Simulation summary

- MgMnTeSe (#25): HSE largest single-site spin moment (m_max) 4.486 Bohr magnetons
- MnFePt4Ga2 (P4/mmm), Al substituting for Fe, 1 in 4: r²SCAN energy of substitution -1.56 eV
- BaCuO2 (P4/mmm), neutral Ba vacancy, 32-atom cell: HSE D(E) averaged from about 0.4 eV below to about 0.4 eV above E_F 0.208 states/eV per atom
- InAl5P3Sb3 (P3m1), neutral Sb vacancy (site 1 of 3), 48-atom cell: r²SCAN (remark: doubtful) total magnetic moment per cell 1 Bohr magnetons
- Ca4HfNb3N8 (R-3m): PET-OMat-S (machine-learned potential) bulk modulus K 180 GPa
- Rb2PdF2Cl2 (#65), neutral palladium self-interstitial (Pd_i), 28-atom cell, μ_i = μ_i(pure element): MACE-MPA-0 (machine-learned potential) formation enthalpy 1.66 eV
- Ba2NiO4 (#139): HSE D(E) averaged from about 0.4 eV below to about 0.4 eV above E_F 0.382 states/eV per atom, arithmetic mean of the Voigt and Reuss shear moduli 54.87 GPa, modulus of elasticity (Hill average) 139.2 GPa, elastic stiffness coefficient c11 212.8 GPa, elastic stiffness coefficient c12 74.26 GPa, elastic stiffness coefficient c13 53.52 GPa
- ordered MgSe0.5Te0.5(11-20) (#166), 8.0 Å thick layer: r²SCAN E_surf 0.55 J/m^2
- Au2Sn(101) (#139), 17.0 Å thick layer: HSEsol (remark: doubtful: it includes the strain energy of another functional's geometry) E_surf 0.82 J/m^2
- Pb2Sn2Se2STe (Pmm2): HSE (remark: doubtful: it includes the strain energy of another functional's geometry) energy of mixing ΔE_mix (reference states: Pb2Sn2S3Te and Pb2Sn2Se3Te, both in space group Pmm2) -4.049 meV per atom
- Rh2NiSn (Fm-3m), (110) surface, 4.3 Å film: HSE12 (remark: doubtful) vacuum work function 4.57 eV
- FePd5Sb (#123), iron-site osmium (Os_Fe), 1 of 4 replaced: GGA-PBEsol (remark: doubtful) total magnetic moment per cell 2.105 Bohr magnetons